r2SCAN on HSE06 geometries predicts that Ca on Al's site next to Li on Al's site in wurtzite AlN (P63mc) (charge 0, spin 1/2, about C1 symmetry, nucleus: Li with 4 N at 1.87 to 2.04 Å, part of the defect, 2.04 Å from the atom with the most spin) has a ⁷Li isotropic hyperfine coupling constant of -6.21 MHz, an anisotropic ⁷Li hyperfine constant b (A∥ = a + 2b) of -2.36 MHz and a Voronoi atomic spin population ρ of 0.044 electrons.
LDA gives a bilayer of SnSSe (S-Sn-Se from the bottom) on ZrSe2 in AbC AbC stacking (sites lettered from the bottom, anions in capitals, strained to a common lattice) (remark: not checked against measurements; rough, as the gap is nearly or fully closed) an E_VBM − E_vac (top side) of -5.525 eV and a conduction band minimum relative to the top vacuum level of -5.447 eV.
r2SCAN+rVV10 on r2SCAN geometries gives cleavage on the (010) plane of Mo2C (Pbcn) (ζ-Fe2N-type (a < c < b), cut across an interplanar spacing of 1.54 Å, both surfaces exposing Mo and C) (remark: not checked against measurements; r2SCAN probably overstates the clean faces' magnetism) an ideal work of separation to form two surfaces relaxed with (1×1) periodicity of 6.88 J/m^2, an unrelaxed work of separation (both surfaces combined) of 8.02 J/m^2 and a peak cohesive stress in unrelaxed cleavage, approximated by the stress at r2SCAN's peak-stress opening of 49.4 GPa.
r2SCAN+rVV10//rev-vdW-DF2 predicts that the Langmuir–Hinshelwood step ZrCpCl3* + Al(CH3)2* → ZrCpCl2* + Al(CH3)2Cl* on D0_23-type ZrAl3(110) with Al termination (remark: the same calculation in rev-vdW-DF2 missed its lab check; the barrier may be too low, as DFT didn't follow the whole path) has a barrier height from the separately adsorbed reactants of 0.19 eV.
DD-PBE0 on HSE06 geometries predicts that Si on Hf's site next to Si on Hf's site in HfO2 (Pca21) (charge -1, spin 1/2, about C1 symmetry, nucleus: O with 2 Si at 1.69 to 1.81 Å and 1 Hf at 2.53 Å, 1.69 Å from the atom with the most spin) (remark: this charge is never the stable one; the electron may be partly the host's own) has a ¹⁷O Fermi contact term of -82.7 MHz, an axial component of the ¹⁷O hyperfine tensor, (A∥ − A_iso)/2 of -7.97 MHz and a Voronoi atomic spin population ρ of 0.054 electrons.
r2SCAN with HSE06 band edges gives the Cr_{i} defect in Si2CN4 (Aea2) (remark: a lower state may be missing; less sure for a partly filled d or f shell; the carriers may be the host's own; a charge may not be stable; the host's gap may be too narrow) a (2-/-) level relative to the valence band maximum of 4.54 eV and a (2-/-) level's depth below the conduction band minimum of 1.23 eV.
r2SCAN on HSE06 geometries predicts that the In_{Sn}–N_{O} complex in rutile SnO2 (charge +3, spin 1/2, about C1 symmetry, nucleus: Sn with 6 O at 2.02 to 2.35 Å, 3.38 Å from the atom with the most spin) (remark: the isotropic part lacks core polarization) has an isotropic component of the tin-119 hyperfine tensor of -55.5 MHz and an axial component b of the tin-119 hyperfine tensor (A∥ = A_iso + 2b) of -2.62 MHz.
r2SCAN with half a core hole gives an O atom (neighbours Ga at 1.88 Å (which has 4 O), Zn at 1.92 Å (4 O), Zn at 2.05 Å (4 O), Zn at 2.18 Å (5 O)) in amorphous gallium zinc oxide with an atomic Ga:Zn ratio of 1:2 (defect-free quenched configuration #1, spectral broadening 1 eV, measured ZnO peak used as the energy calibration standard) (remark: such values missed their lab check; a learned potential made the glass) an oxygen K-edge XAS onset (0.25 Mb cross-section threshold) of 532.03 eV, a centre of gravity of the oxygen K-edge X-ray absorption spectrum over 528–548 eV of 539.10 eV, a position of the 1st of 3 absorption peaks at the O K edge of 534.5 eV, an O K-edge absorption peak energy (2nd of 3 peaks) of 537.4 eV and an O K-edge XANES peak position (peak 3 of 3) of 539.7 eV.
HSE06 ΔSCF on r2SCAN+rVV10 geometries gives a C atom (in CO2; bonded to 2 O, and to Si of the surface) of reacted CO2 (inserted into a surface Si-Si bond) on F–Si(100)(2×1) with one Si–F bond per dimer atom (surface coverage 0.85 nm⁻²) (remark: not checked against measurements; other products may be lower; less sure, as electrons probably drifted into a level that the hole pulls down) a C 1s BE shift from C with 2 bonded O neighbors in CO2 vapor of -3.94 eV.
HSE06 ΔSCF predicts that an O atom (bonded to 1 Si at 1.59 Å and 1 Hf at 2.08 Å with an angle of 143°; 3.4 Å from the defect's centre; 1.0 Å into the amorphous HfO2 from the interface) at a Si dangling bond (backed by two Si and one O) with P in place of the Si (charge -2; 0.4 Å into the Si from the interface) in a stack of HfO2 film on the Si(001) substrate (remark: atoms' shifts narrowly missed their lab check; one small model of the interface; includes a wider rearrangement of the stack) has a ΔE_B(O 1s) referenced to the average line position inside the a-HfO2 layer without the defect of -0.96 eV.
HSE06 predicts that interstitial O near the interface of amorphous SiO2 on amorphous InGaZnO4 (1.8 Å into the amorphous InGaZnO4 from interface 1, bonded to 1 In + 1 Si + 1 Zn at charge +2, bonded to 1 In + 1 Si + 1 Zn at charge -2) (remark: one site in one model; the defect moves or rebonds away from this site; its depth differs with its charge; this method missed its lab check) has an isotropic HFCC (17O) of the atom with the largest spin population, charge state +2 of -43.2 MHz.
r2SCAN gives Ca migration by the interstitial mechanism in wurtzite BeO (P63mc) (path: the lowest for long-range travel within one plane, charge +2) (remark: depends on the cell's size; not checked against measurements) a migration energy of 1.93 eV, a migration volume (positive if pressure raises the barrier) of 0.0 Å³, a dE_m/dε for in-plane biaxial strain, (001) plane (ε > 0 in tension) of 211 meV/%, a lower limit over orientations of the slope of hopping barrier versus tensile strain, uniaxial loading along [100] of 70 meV/% and a maximum strain derivative of the migration barrier over orientations, uniaxial stress along [100] (tensile strain positive) of 85 meV/%.
HSE06 predicts that the Pd_{Al} defect in ordered In0.125Al0.875N (Cm) (ordered alloy, Wyckoff position 2a, coordinated by 4 N at an average distance of 1.91 Å) has a d_min(Pd–N), q = -2 of 2.18 Å, an off-centre displacement of the Pd atom at charge -2 of 0.10 Å, a d_min(Pd–N), q = -3 of 2.21 Å and an off-centre displacement of the Pd atom at charge -3 of 0.45 Å.
rev-vdW-DF2 gives the surface reaction ZrF4* + SiI3* → ZrF3* + SiFI3* on the Si-terminated ZrSi2(021) surface (axes c < a < b) (remark: this method puts whole depositions too far uphill) a ΔE_rxn (species adsorbed separately) of 0.88 eV.
r2SCAN predicts that Ti on In's site at the In core of the 30° Shockley partial in InP (F-43m) (Burgers vector 1/6⟨112⟩, line along ⟨110⟩, glide plane (111), core structure: glide set, with its core atoms paired along the line, one defect per 16.7 Å of line) (remark: this method missed its lab check in Si) has a defect–dislocation binding energy for q = 0, positive for attraction of 0.25 eV and a defect–dislocation binding energy for q = +1, positive for attraction of 0.50 eV.
HSE06 gives a Cu dopant on a B site in c-boron nitride (net spin 3 μB at charge +1 and 2 μB at charge 0) (remark: such values missed their lab check) a Franck–Condon relaxation energy in charge state +1 after a vertical transition from charge state 0 of 0.38 eV, a Huang-Rhys parameter for charge state +1, from the relaxed geometry of charge state 0 of 5.0, an effective phonon energy ħΩ in charge state +1, along the +1/0 configuration coordinate of 57 meV, a Franck–Condon relaxation energy in charge state 0 after a vertical transition from charge state +1 of 0.38 eV, a Huang-Rhys parameter for charge state 0, from the relaxed geometry of charge state +1 of 4.9 and an effective phonon energy ħΩ in charge state 0, along the +1/0 configuration coordinate of 58 meV.